First-principles data

Formula	Symmetry	Case	Method	Remark	Result	experiment
AuSnSb	F-43m	-	PET-OMat-S (machine-learned potential)	-	VRH shear modulus G 8.37 GPa; Young's modulus E in the Hill approximation 24.14 GPa; elastic tensor component C11 88.65 GPa; elastic tensor component C12 58.16 GPa; elastic tensor component C44 5.48 GPa; polycrystalline Poisson's ratio ν (Hill average) 0.441	-
CrIr2	C2/m	-	MACE-MPA-0 (machine-learned potential)	-	VRH shear modulus G 170.7 GPa; Young's modulus E in the Hill approximation 429.4 GPa; polycrystalline Poisson's ratio ν (Hill average) 0.258; speed of sound (longitudinal, polycrystalline) 5.409 km s⁻¹; polycrystalline shear wave velocity 3.090 km s⁻¹; Debye temperature from elastic wave velocities 429.2 K	-
Zr3Ir2Si4	C2/m	-	PET-OMat-S (machine-learned potential)	-	VRH shear modulus G 78.61 GPa; Young's modulus E in the Hill approximation 203.6 GPa; polycrystalline Poisson's ratio ν (Hill average) 0.295; speed of sound (longitudinal, polycrystalline) 5.624 km s⁻¹; polycrystalline shear wave velocity 3.032 km s⁻¹; Debye temperature from elastic wave velocities 394.8 K	-
SrPdBi2O6	R3	-	MACE-MPA-0 (machine-learned potential)	doubtful: the cell is unstable against strain in DFT	VRH shear modulus G 17.27 GPa; Young's modulus E in the Hill approximation 48.79 GPa; elastic tensor component C11 130.9 GPa; elastic tensor component C12 111.5 GPa; elastic tensor component C13 69.96 GPa; elastic tensor component C33 100.6 GPa	-
Nb2CrMn3Ir6	C2/m	-	PET-OMat-S (machine-learned potential)	-	VRH shear modulus G 120.4 GPa; Young's modulus E in the Hill approximation 298.3 GPa; polycrystalline Poisson's ratio ν (Hill average) 0.239; speed of sound (longitudinal, polycrystalline) 4.833 km s⁻¹; polycrystalline shear wave velocity 2.831 km s⁻¹; Debye temperature from elastic wave velocities 384.7 K	-
Rh6FeCuGa8	I4/mmm	-	MACE-MPA-0 (machine-learned potential)	-	VRH shear modulus G 52.65 GPa; Young's modulus E in the Hill approximation 142.4 GPa; elastic tensor component C11 241.1 GPa; elastic tensor component C12 105.4 GPa; elastic tensor component C13 136.8 GPa; elastic tensor component C33 203.3 GPa	-
Sc2PdZn	Fm-3m	-	PET-MAD-S 1.6 (machine-learned potential)	-	VRH shear modulus G 38.98 GPa; Young's modulus E in the Hill approximation 102.1 GPa; elastic tensor component C11 126.8 GPa; elastic tensor component C12 70.75 GPa; elastic tensor component C44 48.61 GPa; polycrystalline Poisson's ratio ν (Hill average) 0.310	-
Rb3FeH6	Fm-3m	-	N12	-	VRH shear modulus G 9.40 GPa; Young's modulus E in the Hill approximation 24.79 GPa; elastic tensor component C11 32.35 GPa; elastic tensor component C12 17.93 GPa; elastic tensor component C44 11.23 GPa; largest local spin magnetic moment μ_spin 1.068 μB	-
PbH4O2Br2	C2/m	-	MACE-MPA-0 (machine-learned potential)	doubtful: it relaxed to a cell whose proportions differ from the given one's by over 8%	VRH shear modulus G 3.61 GPa; Young's modulus E in the Hill approximation 9.79 GPa; polycrystalline Poisson's ratio ν (Hill average) 0.356; speed of sound (longitudinal, polycrystalline) 2.112 km s⁻¹; polycrystalline shear wave velocity 0.998 km s⁻¹; Debye temperature from elastic wave velocities 122.2 K	-
Ta3Ru3AgAl	Pmm2	same cell size and shape as Mo3Ru3AgAl	PET-MAD-S 1.6 (machine-learned potential)	-	VRH shear modulus G 71.47 GPa; Young's modulus E in the Hill approximation 194.4 GPa; polycrystalline Poisson's ratio ν (Hill average) 0.360; speed of sound (longitudinal, polycrystalline) 4.904 km s⁻¹; polycrystalline shear wave velocity 2.291 km s⁻¹; Debye temperature from elastic wave velocities 311.7 K	-
ordered In0.5Al0.5As0.5Sb0.5	Pmc21	same cell size and shape as InAlPSb	PET-OMAD-S (machine-learned potential)	-	VRH shear modulus G 23.99 GPa; Young's modulus E in the Hill approximation 64.31 GPa; polycrystalline Poisson's ratio ν (Hill average) 0.341; speed of sound (longitudinal, polycrystalline) 4.348 km s⁻¹; polycrystalline shear wave velocity 2.138 km s⁻¹; Debye temperature from elastic wave velocities 238.9 K	-
TiTaNiGa5	P4/mmm	on the lattice of TiTaNiAl5	DFT-HSE06	doubtful	VRH shear modulus G 72.90 GPa; Young's modulus E in the Hill approximation 183.7 GPa; elastic tensor component C11 189.5 GPa; elastic tensor component C12 124.7 GPa; elastic tensor component C13 74.25 GPa; elastic tensor component C33 224.2 GPa	-
Al2SeS	P2/m	-	PET-MAD-S 1.6 (machine-learned potential)	-	VRH shear modulus G 18.83 GPa; Young's modulus E in the Hill approximation 48.02 GPa; polycrystalline Poisson's ratio ν (Hill average) 0.275; speed of sound (longitudinal, polycrystalline) 4.670 km s⁻¹; polycrystalline shear wave velocity 2.602 km s⁻¹; Debye temperature from elastic wave velocities 296.5 K	-
CoIrAgAl3	I4/mmm	-	PET-OMat-S (machine-learned potential)	-	VRH shear modulus G 57.32 GPa; Young's modulus E in the Hill approximation 151.3 GPa; elastic tensor component C11 244.1 GPa; elastic tensor component C12 83.08 GPa; elastic tensor component C13 118.7 GPa; elastic tensor component C33 152.3 GPa	-
Ti2BiSb3	Fmm2	-	PET-OMAD-S (machine-learned potential)	-	VRH shear modulus G 47.29 GPa; Young's modulus E in the Hill approximation 121.2 GPa; polycrystalline Poisson's ratio ν (Hill average) 0.281; speed of sound (longitudinal, polycrystalline) 4.260 km s⁻¹; polycrystalline shear wave velocity 2.350 km s⁻¹; Debye temperature from elastic wave velocities 279.7 K	-
Zn4O3S	I-42m	-	SG4	-	VRH shear modulus G 34.98 GPa; Young's modulus E in the Hill approximation 95.74 GPa; elastic tensor component C11 150.6 GPa; elastic tensor component C12 109.7 GPa; elastic tensor component C13 108.9 GPa	-
PtCoAl	P63/mmc	-	DFT-r2SCAN	doubtful	VRH shear modulus G 85.60 GPa; Young's modulus E in the Hill approximation 224.1 GPa; energy relative to the C2/m phase 140.2 meV atom⁻¹; polycrystalline Poisson's ratio ν (Hill average) 0.309; speed of sound (longitudinal, polycrystalline) 5.116 km s⁻¹; polycrystalline shear wave velocity 2.690 km s⁻¹	-
Hf2CN4	P-3m1	-	PET-OMat-S+D3(BJ) (machine-learned potential)	-	VRH shear modulus G 32.32 GPa; Young's modulus E in the Hill approximation 91.37 GPa; elastic tensor component C11 238.4 GPa; elastic tensor component C12 176.5 GPa; elastic tensor component C13 104.8 GPa; elastic tensor component C33 338.3 GPa	-
HfTiRuCo	P4mm	-	PET-OMat-S (machine-learned potential)	-	VRH shear modulus G 70.74 GPa; Young's modulus E in the Hill approximation 185.9 GPa; elastic tensor component C11 293.3 GPa; elastic tensor component C12 99.91 GPa; elastic tensor component C13 121.2 GPa; elastic tensor component C33 233.1 GPa	-
Cu2HPTe4	P1	-	SevenNet-0 (machine-learned potential)	-	VRH shear modulus G 7.14 GPa; Young's modulus E in the Hill approximation 19.82 GPa; polycrystalline Poisson's ratio ν (Hill average) 0.388; speed of sound (longitudinal, polycrystalline) 2.654 km s⁻¹; polycrystalline shear wave velocity 1.134 km s⁻¹; Debye temperature from elastic wave velocities 130.4 K	-
BeCd2Se2Te	P3m1	-	MACE-MPA-0 (machine-learned potential)	-	VRH shear modulus G 18.72 GPa; Young's modulus E in the Hill approximation 49.80 GPa; elastic tensor component C11 76.25 GPa; elastic tensor component C12 33.97 GPa; elastic tensor component C13 30.65 GPa; elastic tensor component C33 98.23 GPa	-
strontia (SrO)	P63/mmc	-	N12	-	VRH shear modulus G 27.90 GPa; Young's modulus E in the Hill approximation 74.54 GPa; ΔE relative to the B1 phase 53.44 meV atom⁻¹; polycrystalline shear wave velocity 2.539 km s⁻¹; Debye temperature from elastic wave velocities 313.2 K	SrO (Fm-3m): shear modulus = 60.7 GPa (240 K, Hill average of single-crystal elastic constants); SrO (cubic, Fm-3m): Young's modulus = 143 GPa (polycrystal, 293 K, isotropic average from single-crystal data); SrO (rock salt, Fm-3m): transverse speed of sound = 3.435 km/s (single crystal, 298 K, Hill average from single-crystal constants, ultrasonic pulse), Debye temperature = 446 K (calorimetric, from very high temperature heat capacity)
Ba2AlBiO6	Fm-3m	-	SevenNet-0 (machine-learned potential)	-	VRH shear modulus G 76.63 GPa; Young's modulus E in the Hill approximation 190.5 GPa; polycrystalline Poisson's ratio ν (Hill average) 0.243; speed of sound (longitudinal, polycrystalline) 5.617 km s⁻¹; polycrystalline shear wave velocity 3.274 km s⁻¹; Debye temperature from elastic wave velocities 447.6 K	-
CsRhS2	R-3m	-	DFT-r2SCAN	-	VRH shear modulus G 38.93 GPa; Young's modulus E in the Hill approximation 98.43 GPa; elastic tensor component C11 145.1 GPa; elastic tensor component C12 42.23 GPa; elastic tensor component C13 39.57 GPa	-